DFT results

PBE run on Pd2Ni3 (C2/m) finished: total magnetic moment per atom = 0.54 Bohr magnetons per atom
PBE run on B11 TiCu finished: density of states within about 0.2 eV of the Fermi energy = 0.624 states/eV per atom, mean Fermi velocity ⟨v_F⟩ = 3.779 10⁵ m/s
PBE run on niobium tungsten sulfide NbWS4 (P-6m2, #187), neutral vacancy on the Nb sublattice, 24-atom host supercell finished: density of states within about 0.4 eV of the Fermi energy = 0.273 states/eV per atom
MACE-MPA-0 (machine-learned potential) run on SnSi7GeC7 (R3m, #160) finished: aggregate compressional wave velocity V_P = 8.187 km s⁻¹, polycrystalline transverse sound velocity = 4.559 km s⁻¹, Debye temperature from elastic constants = 654.2 K
r2SCAN+rVV10 run on Si5GeN8 (Pm, #6), neutral vacancy on the N sublattice (site 7 of 8), 42-atom host supercell (remark: doubtful) finished: net spin magnetisation per cell = 1 μ_B
PET-MAD-S 1.6 (machine-learned potential) run on spinel Ge3N4 finished: average volume per atom = 9.9 Å³/atom
PBEsol run on α-ThSi2-type LaSi2 (I41/amd), In substituting for Si, 1 in 20 finished: density of states within about 0.4 eV of the Fermi energy = 0.502 states/eV per atom
PBE run on NiCu2 (C2/m), (110) surface, 9.9 Å film finished: calculated band gap = 0.00 eV
PBEsol run on Co-Pd-Pt-Ni compound CoPdPtNi (Pm, #6) finished: mean bond length at the Pt site for 12-fold coordination = 2.618 Å, mean bond length at the Pd site for 12-fold coordination = 2.631 Å
HSE06@PBE run on NaLiNb2O6 (R3), neutral Na-on-Li antisite, 40-atom cell finished: calculated largest spacing between adjacent energy levels near the Fermi level = 6.039 eV, calculated HOMO-LUMO gap = 6.039 eV
PBE+D3(BJ) run on ruthenium palladium aluminum iodide RuPd4AlI2 (I4/mmm, #139), isolated sheet, layer count 1 finished: density of states within about 0.2 eV of the Fermi energy = 0.856 states/eV per atom
SCAN run on Ti-Ta-Al compound TiTaAl4 (Amm2, #38), neutral vacancy on the Ta sublattice, relative to the pure elements, supercell of 36 atoms (remark: doubtful: it includes the strain energy of another functional's geometry) finished: energy of formation = 1.12 eV
PBE run on lithium silver bismuth iodide LiAgBi2I8 (C2/m, #12) (remark: doubtful) finished: electron band mass = 0.40 m_e
HSE06 run on Zn2AsBr (R3m, #160) finished: calculated band gap = 0.29 eV
MACE-MPA-0 (machine-learned potential) run on D019 ZrNi3, neutral vacancy on the Ni sublattice, 24-atom simulation cell, Ni-rich chemical potentials finished: energy of formation = 1.45 eV
LDA run on 2H-SiC finished: E_form = -0.28 eV atom⁻¹ [lab value: SiC (3C, F-43m): formation enthalpy = -64 kJ/mol]